DFT results

| Formula | Space group | Case | Method | Isomer shift against Ir metal (Ir) [mm/s] |
|---|---|---|---|---|
| BGa2Ir2Sr | P4/mmm, No. 123 | Ir-193 Moessbauer spectrometry | DFT (r2SCAN) | -0.45 |